GFN1-xTB (tight binding) gives 4H-SiC (P63mc) (started as P63mc) an energy relative to the R3m structure of -651.5 meV/atom.